Formula; Symmetry; Method; Result
Li2BeSiS4; I-4; DFT-r2SCAN; enthalpy of formation -1.22 eV/atom
Ba5Ga; P4/mmm; DFT (LDA); enthalpy of formation -0.12 eV/atom
Sc2Zr4NbIr3; P4/mbm; DFT-r2SCAN; enthalpy of formation -0.61 eV/atom
CsZnSb; P-6m2; DFT-HSE06; "computed lowest direct bandgap 1.29 eV; bandgap calculated with spin–orbit coupling (SOC) 0.98 eV"